First-principles data

| Crystal | Symmetry | Method | Result |
|---|---|---|---|
| Mg4RhIrSi2 | P-6m2, No. 187 | r2SCAN | free-carrier plasma frequency 5.17 eV; Fermi velocity vF (rms) 9.81 ×10⁵ m/s; resistivity–mean free path product (ρλ) 18.8 ×10⁻¹⁶ Ω m²; ωp,min 0.90 eV; Drude plasma energy (maximum over directions) 6.30 eV; resistivity–mean free path product along the best axis 12.7 ×10⁻¹⁶ Ω m² |
| Ti2NiIr | Fmmm | r2SCAN | shortest Ti–Ni distance 2.46 Å; shortest Ti–Ir distance 2.62 Å |
| VCoNiPt | Pmmm, No. 47 | r2SCAN | electric field gradient Vzz at V -2.28 ×10²¹ V/m²; quadrupole asymmetry parameter for vanadium 0.85; V quadrupolar coupling constant CQ (absolute value) 2.86 MHz; V NQR frequency ν_NQR (highest line) 0.566 MHz; electric field gradient Vzz at Co 2.88 ×10²¹ V/m²; quadrupole asymmetry parameter for cobalt 0.85 |
| Ca6Ga2Sb | Immm, No. 71 | r2SCAN | 5p orbital population per Sb atom (occupied states) 4.7; band center ε_5p − EF of occupied Sb states -2.62 eV |
| La2NiPt3As4 | P-4m2, No. 115 | r2SCAN | formation enthalpy -0.99 eV/atom |
| LaFeIn5 | P4/mmm, No. 123 | r2SCAN | 5s orbital population per In atom (occupied states) 1.1; band center ε_5s − EF of occupied In states -5.44 eV; 5p orbital population per In atom (occupied states) 1.9; band center ε_5p − EF of occupied In states -2.86 eV |
| Ba2YNpO6 | C2/m, No. 12 | r2SCAN | energy separation to the next valence band of the same spin 0.55 eV |
| Lu5Tc2O12 | C2/m | r2SCAN | mean atoms-in-molecules (AIM) charge on Lu 2.22 e; mean atoms-in-molecules (AIM) charge on Tc 2.12 e; mean atoms-in-molecules (AIM) charge on O -1.28 e |